First-principles data

compound & case & theory & remark & result \\
\hline
OH-terminated amorphous SiO2 (4.1 OH nm⁻²) & reaction O-H* + Ru(tmm)(CO)3 → O-Ru(CO)3(tmm·H)* (Ru(tmm)(CO)3 = tricarbonyl(trimethylenemethane)ruthenium) at a full inhibitor layer of 1,3-diisopropylimidazol-2-ylidene (bound by IiPr + H* → C9H17N2*; 0.7 per nm²), in-plane cell area 1.45 nm², pressure of the gas 10 Pa & transition-state theory on HSE06-D3(BJ)//r2SCAN+rVV10 & not checked against measurements; one patch of a glass that a learned potential made; the slab has a lower form; with estimated vibrations & Arrhenius activation energy of the reaction from the adsorbed state (250 °C) 1.08 eV; log10 of the rate constant of the reaction from the adsorbed state in s⁻¹ (250 °C) 2.3; log10 of the reverse rate constant in s⁻¹ (250 °C) 2.6; log10 of the forward rate per site in s⁻¹, ignoring the reverse reaction (250 °C) -5.4 \\
OH-covered m-HfO2(-111) (terminal hydroxyls: 2.3 nm⁻², bridging hydroxyls: 2.3 nm⁻²) & reaction Hf(NMe2)4 → Hf(NMe2)3* + NMe2* (Hf(NMe2)4 = tetrakis(dimethylamido)hafnium) at a full inhibitor layer of aniline (bound by aniline + OH* → C6H6N* + H2O; 4.6 per nm²), surface cell area 1.31 nm² & optB88-vdW//r2SCAN+rVV10 & not checked against measurements; from a constrained structure, not a true saddle; the inhibitors move aside, over an unknown barrier & transition-state energy (relative to the separated reactants) 11.46 eV; activation barrier (from the adsorbed state) 12.31 eV; shift of the transition-state energy by the inhibitor (inhibited less uninhibited surface, each at its best site) 13.55 eV \\
bare Ru(0001) & reaction [C6H4FN]H* + Ru(EtCp)2 → [C6H4FN]Ru(EtCp)* + EtCpH (Ru(EtCp)2 = bis(ethylcyclopentadienyl)ruthenium) at a full inhibitor layer of FC6H4NH2 (bound by FC6H4NH2 → C6H5NF* + ½ H2; 2.5 per nm²), less one molecule per cell,, 1.57 nm² cell, gas at 10 Pa & transition-state theory on optB88-vdW//r2SCAN+rVV10 & not checked against measurements; with estimated vibrations & log10 of the net rate per site in s⁻¹, ignoring competing reactions (150 °C) -16.4; log10 of the net rate per site in s⁻¹, ignoring competing reactions (250 °C) -13.6; log10 of the net rate per site in s⁻¹, ignoring competing reactions (350 °C) -11.6 \\
pristine W(110) & reaction [C6H6N]* + HfCl4 → Cl* + [C6H6N]HfCl3* at a full inhibitor layer of aniline (bound by aniline → C6H6N* + ½ H2; 2.7 per nm²), surface cell area 1.48 nm² & r2SCAN+rVV10 & not checked against measurements; from a constrained structure, not a true saddle & transition-state energy (relative to the separated reactants) -0.84 eV \\
bare (100) face of TiN & full inhibitor layer of benzoic acid (bound by PhCOOH → C7H5O2* + ½ H2), grafting density 5.6 molecules/nm², 1.78 nm² simulation cell & r2SCAN+rVV10 & this method missed its lab check on layers' densities and losses; its electronic state is in doubt & mean reaction energy per molecule -2.64 eV \\
pristine Cu(111) & dicobalt hexacarbonyl tert-butylacetylene adsorbed on a full inhibitor layer of aniline (bound by aniline → C6H6N* + ½ H2; 5.4 per nm²), surface cell area 1.48 nm² & r2SCAN+rVV10 & - & shortest distance from the molecule's H to an inhibitor's H 2.13 Å; height of the precursor's Co above the undisturbed layer's top heavy atom 3.9 Å; net Bader charge of the adsorbed molecule -0.02 e \\